At the r²SCAN+U level, BaEr2NiO5 (Immm) shows a hole effective mass along a of 0.66 m₀, a m*$_h$,∥c of 3.8 m₀ and a m$_h$* along b of 8.6 m₀.
At the r2SCAN level, Li2GaAlSe4 (I-4) shows a hole effective mass m$_h$* in the (001) plane of 1.1 m₀ and a m*$_h$,∥c of 0.72 m₀.
According to r2SCAN, SrAl2B28 (P1) has a hole mass 19° off [1−10] of 0.70 m₀, an effective mass of holes at 19° to the ab-plane normal of 1.3 m₀ and a hole mass 6° off [110] of 4.7 m₀.
According to r²SCAN+rVV10, AgLaGeTe$_3$ (No. 11) has a m$_h$* along b of 0.39 m₀, a m$_h$ at 19° to [001] of 0.61 m₀ and a hole effective mass at 19 degrees from the direction perpendicular to the bc plane of 0.91 m₀.